Simulation summary

a shorted capacitor of polar (Pca21) Hf0.5Zr0.5O2 (001) between W(110) electrodes, 8 cation planes thick, ordered alloy, bcc W strained to fit the film, abrupt single-domain model, polarization counted from cubic fluorite, with V in place of all the outermost cations and 1/2 O added for each outermost cation at its top interface, at the top electrode / PBEsol with a finer k-mesh on r2SCAN+rVV10 geometries (remark: the same calculation in r2SCAN+rVV10 missed its lab check; sensitive to spin; includes any change in the interface's bonding) / change in the interfacial barrier E_C − E_F on ferroelectric switching (P away from minus toward the electrode): -0.44 eV
hydrogenated amorphous Si network (H₁₂Si₁₀₈) in which 10% of the atoms are H, reaction Si-Si + HCl → Si-Cl + H-Si of one molecule with one Si-Si bond, one bond picked for low E_TS, r = 2.29 Å, attacked Si coordination: 4 Si, leaving Si coordination: 4 Si at 62°/111°/138° to the bond / r2SCAN on r2SCAN+rVV10 geometries (remark: barely checked against measurements; a learned potential made the glass; some cells of the glass have a lower form; probably about 0.2 eV too low, to judge by coupled cluster on molecules; the attacked bond doesn't fully break) / energy of the transition state with respect to the separated reactants (free molecule and glass): 0.22 eV
hydroxylated α-Al₂O₃(0001) with 15.3 bridging OH per nm², reaction O-H* + SiF4 → O-SiF3* + HF (first ligand exchange), cell area 1.37 nm² / RPBE//r2SCAN+rVV10 (remark: not checked against measurements; includes a rearrangement of the surface) / adsorption energy prior to reaction (negative values indicate binding): 0.41 eV
gaseous Te(vinyl)2, name: divinyltellurium / binary-encounter-Bethe (BEB) theory on G0W0 levels//ωB97X-D3(BJ) (remark: not checked against measurements) / ⟨σ_ion v⟩ for Maxwellian electrons at kT_e = 2 eV: 1.1e-15 m³/s / ⟨σ_ion v⟩ for Maxwellian electrons at kT_e = 3 eV: 6.4e-15 m³/s / ⟨σ_ion v⟩ for Maxwellian electrons at kT_e = 5 eV: 3.2e-14 m³/s / ⟨σ_ion v⟩ for Maxwellian electrons at kT_e = 10 eV: 1.4e-13 m³/s
PdSi [Pnma], free-standing 0.45 nm diameter [100] nanowire, 6 atoms per repeat, as Pd3Si3 / r2SCAN (remark: partly reconstructed from the ideal cut) / calculated energy gap: 0.43 eV [experiment: undoped PdSi (B31, Pnma): band gap 0 eV (a metal, no gap)]
second transition state in the aqueous cleavage of the Si-O bond of Si(NH2)(OH)2-OSiH3 (a cluster model of silicon oxynitride) by F⁻ with NH4⁺, 3 further explicit waters, etchant at 1 mol/L, its parts already together, associative path; at this point: Si-O breaks / ωB97M-V/SMD//B3LYP-D4 / WBI of the Si–O bond to the leaving group: 0.19 / IAO charge on the central Si atom: 1.90 e / q_IAO(leaving O): -1.04 e
bare (111) slab of bixbyite-phase In₂O₃, surface O atom (bonded to 3 In, and to Hf of the adsorbate; 0.2 Å above the adsorbate-free surface's top heavy atom) beside intact adsorbed HfCl4, surface coverage 0.56 nm⁻² / r2SCAN+rVV10 (remark: partly dissociated, with a bond stretched by over 18%; at best metastable, as a reacted form is lower) / shortest O-In bond distance: 2.31 Å / O-In bond length (max): 2.36 Å / distance from surface O to the bonded Hf atom of the adsorbate: 1.96 Å
the reaction Rh(cod)(Cp)* → Rh(cyclo[CH2CH2CHCHCH2CHCHCH])(Cp)* + H* on Rh(211) precovered with 1.1 (Cp) per nm², 1.78 nm² cell, cod: 1,5-cyclooctadiene / r2SCAN+rVV10//rev-vdW-DF2 (remark: the same calculation in rev-vdW-DF2 missed its lab check on clean surfaces' barriers; an adsorbate's ring lies on the surface, and has nearly left its metal; the slab's lower magnetic state isn't used) / activation barrier relative to the adsorbed reactant: 0.72 eV
underdense amorphous InGaZnO₄ of density 4.75 g/cm³, In atom (neighbours O at 2.03, 2.12, 2.13 and 2.29 Å; H at 1.88 Å; nearest metal In at 3.10 Å; 1.88 Å from the defect) at an O vacancy holding one H (charge 0; as H on metal; the missing O was bonded to 3 In; nearest metals In at 2.3 Å, In at 2.3 Å, In at 3.0 Å, Zn at 3.2 Å and Ga at 3.2 Å) / r2SCAN (remark: a learned potential made the glass; this form is never the stable one in HSE06) / spin-up minus spin-down s-electron count in the atomic PAW sphere: -0.001 electrons / p-projected spin density integrated over the atomic PAW sphere: 0.000 electrons / d-projected spin population within the atomic PAW sphere: 0.001 electrons
alpha-quartz SiO2 [P3221], vacancy of Si next to interstitial H, in its lowest form at each charge / r2SCAN (remark: not checked against measurements) / (1+/0) thermodynamic transition level above the valence band edge: 1.57 eV
Al₀.₆₇Sc₀.₃₃N (wurtzite), Y content 16.7% of cation sites, (0001) film biaxially strained by -3%, one Al₂₄Sc₁₆Y₈N₄₈ SQS, P reversal in 48 f.u., lowest path found, path unconstrained / HSE06 on r2SCAN+rVV10 geometries (remark: not checked against measurements) / ferroelectric switching energy barrier: 53.5 meV per formula unit
amorphous ternary oxide containing gallium and zinc in a mole ratio of 1 to 2, Zn atom (bonded to 4 O; 3.84 Å from the defect) at an O vacancy holding one H (charge -1; as H on metal; the missing O was bonded to 1 Ga and 3 Zn; nearest metals Zn at 1.8 Å, Zn at 1.9 Å, Zn at 1.9 Å, Ga at 2.3 Å and Zn at 3.2 Å) / LAK on r2SCAN geometries (remark: such values missed their lab check; a learned potential made the glass; metals trap two of the electrons, and in HSE06 such forms are almost never as stable as charge +1) / zinc-67 quadrupolar coupling C_Q: -16.6 MHz